DFT results

When the gas-phase reaction ScCl2(OtBu) → ScCl2 + OtBu is calculated with PBE0-D3(BJ) (remark: not checked against measurements), the bond dissociation enthalpy at 298 K is 480.6 kJ mol⁻¹ and the ΔrS(298 K, 1 bar) is 159 J/(mol K).
We ran r2SCAN + SOC + Boltzmann transport with a constant mean free path on NbPZr [Pnma, #62] (at the r2SCAN equilibrium geometry, lattice constants ordered b < a < c) (remark: the same calculation in r2SCAN missed its lab check) and found that its apparent carrier concentration from the magnitude of the mean Hall coefficient at 295 K is 1.47 ×10²² cm⁻³ and its carrier Hall mobility normalised to a mean free path of 1 nm at 295 K is 2.11 cm²/Vs.